First-principles data

[HISS] an O vacancy near the interface of amorphous HfO2 on monolayer WSe2, 5.2 Å into the amorphous HfO2 from interface 1, at a site bonded to 4 Hf (remark: one site in one model; a metastable level in HSE06; a nearby site is lower; a lower state of another sort isn't counted; a lower structure may be missing; the same calculation in HSE06 missed its lab check): (+2/+1) charge transition level above the VBM of monolayer WSe2 = 1.40 eV
[HSE06+D3(BJ)] H at an interstitial site near the interface between the WSe2 monolayer and its amorphous Al2O3 overlayer, interface 2, 0.4 Å deep in monolayer WSe2, binds 1 O when in charge state +1 and 1 Al when in charge state -1 (remark: one site in one model; a metastable level; its depth differs with its charge; this method missed its lab check): (0/-1) charge transition level above the VBM of monolayer WSe2 = 0.44 eV, (0/-1) transition level below the conduction band minimum of monolayer WSe2 = 1.31 eV, 0/-1 CTL referenced to the VBM of amorphous Al2O3 = 2.64 eV, (0/-1) charge transition level below the CBM of amorphous Al2O3 = 2.80 eV
[r²SCAN+rVV10] V_N center near the BN (hexagonal)/WSe2 (monolayer) interface, 1.9 Å into the h-BN from interface 1 (remark: one site in one model; one charge is only metastable; includes a wider rearrangement of the stack; the same calculation in HSE06 missed its lab check): (+1/0) charge transition level above the VBM of monolayer WSe2 = 1.44 eV